When Ti4Si2CN (P-3m1) is calculated with DFT-PBEsol, the elastic stiffness c33 is 352.7 GPa, the elastic stiffness c44 is 162.2 GPa, the Poisson's ratio (Hill) is 0.223, the longitudinal sound speed in the polycrystalline material is 8.763 km s⁻¹, the transverse sound velocity v_t of the polycrystalline aggregate is 5.230 km s⁻¹ and the Debye characteristic temperature from elastic data is 746.5 K.
We ran DFT-PBEsol on ZrPbTe (P4/nmm) and found that its elastic stiffness c33 is 174.9 GPa, its elastic stiffness c44 is 43.28 GPa, its Poisson's ratio (Hill) is 0.267, its longitudinal sound speed in the polycrystalline material is 3.957 km s⁻¹, its transverse sound velocity v_t of the polycrystalline aggregate is 2.232 km s⁻¹ and its Debye characteristic temperature from elastic data is 252.8 K.
We ran DFT-PBEsol on K2MgCdAs2 (P-4m2) and found that its elastic stiffness c33 is 42.97 GPa, its elastic stiffness c44 is 14.04 GPa, its Poisson's ratio (Hill) is 0.237, its longitudinal sound speed in the polycrystalline material is 3.774 km s⁻¹, its transverse sound velocity v_t of the polycrystalline aggregate is 2.215 km s⁻¹ and its Debye characteristic temperature from elastic data is 245.0 K.
When TaTiRu4Rh2 (P4/mmm) is calculated with DFT-PBEsol, the elastic stiffness c33 is 387.3 GPa, the elastic stiffness c44 is 194.8 GPa, the Poisson's ratio (Hill) is 0.294, the longitudinal sound speed in the polycrystalline material is 6.149 km s⁻¹, the transverse sound velocity v_t of the polycrystalline aggregate is 3.324 km s⁻¹ and the Debye characteristic temperature from elastic data is 458.0 K.
We ran DFT-HSE06 on HfTaNbC3 (P-3m1) and found that its elastic stiffness c33 is 584.8 GPa, its elastic stiffness c44 is 258.1 GPa, its Poisson's ratio (Hill) is 0.195, its longitudinal sound speed in the polycrystalline material is 7.278 km s⁻¹, its transverse sound velocity v_t of the polycrystalline aggregate is 4.479 km s⁻¹ and its Debye characteristic temperature from elastic data is 652.7 K.
We ran DFT-PBEsol on Zr5Zn (P-62m) and found that its elastic stiffness c33 is 171.5 GPa, its elastic stiffness c44 is 38.19 GPa, its Poisson's ratio (Hill) is 0.310, its longitudinal sound speed in the polycrystalline material is 4.726 km s⁻¹, its transverse sound velocity v_t of the polycrystalline aggregate is 2.480 km s⁻¹ and its Debye characteristic temperature from elastic data is 299.6 K.
When RaSrSe2 (R-3m) is calculated with DFT-PBEsol, the elastic stiffness c33 is 65.41 GPa, the elastic stiffness c44 is 32.71 GPa, the Poisson's ratio (Hill) is 0.257, the longitudinal sound speed in the polycrystalline material is 3.537 km s⁻¹, the transverse sound velocity v_t of the polycrystalline aggregate is 2.022 km s⁻¹ and the Debye characteristic temperature from elastic data is 206.7 K.
We ran DFT-PBEsol on Ag2ZrP2 (P-3m1) and found that its elastic stiffness c33 is 161.7 GPa, its elastic stiffness c44 is 61.92 GPa, its Poisson's ratio (Hill) is 0.312, its longitudinal sound speed in the polycrystalline material is 5.249 km s⁻¹, its transverse sound velocity v_t of the polycrystalline aggregate is 2.743 km s⁻¹ and its Debye characteristic temperature from elastic data is 350.2 K.
We ran DFT-PBEsol on LuAgSSe (R-3m) and found that its elastic stiffness c33 is 103.0 GPa, its elastic stiffness c44 is 33.24 GPa, its Poisson's ratio (Hill) is 0.383, its longitudinal sound speed in the polycrystalline material is 3.611 km s⁻¹, its transverse sound velocity v_t of the polycrystalline aggregate is 1.572 km s⁻¹ and its Debye characteristic temperature from elastic data is 189.8 K.
When VRuCoSi3 (R3m) is calculated with DFT-HSE06, the elastic stiffness c33 is 328.2 GPa, the elastic stiffness c44 is 90.37 GPa, the Poisson's ratio (Hill) is 0.364, the longitudinal sound speed in the polycrystalline material is 6.797 km s⁻¹, the transverse sound velocity v_t of the polycrystalline aggregate is 3.141 km s⁻¹ and the Debye characteristic temperature from elastic data is 439.1 K.
We ran DFT-PBEsol on IrCu3Ag2 (P-3m1) and found that its elastic stiffness c33 is 273.1 GPa, its elastic stiffness c44 is 48.91 GPa, its Poisson's ratio (Hill) is 0.338, its longitudinal sound speed in the polycrystalline material is 4.625 km s⁻¹, its transverse sound velocity v_t of the polycrystalline aggregate is 2.286 km s⁻¹ and its Debye characteristic temperature from elastic data is 319.5 K.
We ran DFT-PBEsol on La3As2Sb (P-3m1) and found that its elastic stiffness c33 is 99.28 GPa, its elastic stiffness c44 is 54.97 GPa, its Poisson's ratio (Hill) is 0.263, its longitudinal sound speed in the polycrystalline material is 4.275 km s⁻¹, its transverse sound velocity v_t of the polycrystalline aggregate is 2.426 km s⁻¹ and its Debye characteristic temperature from elastic data is 258.1 K.
We ran DFT-HSE06 on Ti2Nb2Ru (R-3m) and found that its elastic stiffness c33 is 286.3 GPa, its elastic stiffness c44 is 56.61 GPa, its largest normal-mode wavenumber at the simulation cell's Brillouin-zone center is 275.7 cm-1, its Poisson's ratio (Hill) is 0.351, its longitudinal sound speed in the polycrystalline material is 5.745 km s⁻¹ and its transverse sound velocity v_t of the polycrystalline aggregate is 2.753 km s⁻¹.
When Sc2RhZn (P4/mmm) is calculated with DFT-HSE06, the elastic stiffness c33 is 137.3 GPa, the elastic stiffness c44 is 68.78 GPa, the Poisson's ratio (Hill) is 0.275, the longitudinal sound speed in the polycrystalline material is 5.428 km s⁻¹, the transverse sound velocity v_t of the polycrystalline aggregate is 3.024 km s⁻¹ and the Debye characteristic temperature from elastic data is 385.1 K.
We ran DFT-HSE06 on Cu2ZrAs2 (P-3m1) and found that its elastic stiffness c33 is 184.5 GPa, its elastic stiffness c44 is 38.51 GPa, its Poisson's ratio (Hill) is 0.309, its longitudinal sound speed in the polycrystalline material is 5.030 km s⁻¹, its transverse sound velocity v_t of the polycrystalline aggregate is 2.643 km s⁻¹ and its Debye characteristic temperature from elastic data is 340.6 K.
When TiNiSi2 (P4/nmm) is calculated with DFT-PBEsol, the elastic stiffness c33 is 218.9 GPa, the elastic stiffness c44 is 123.7 GPa, the Poisson's ratio (Hill) is 0.226, the longitudinal sound speed in the polycrystalline material is 7.373 km s⁻¹, the transverse sound velocity v_t of the polycrystalline aggregate is 4.388 km s⁻¹ and the Debye characteristic temperature from elastic data is 615.0 K.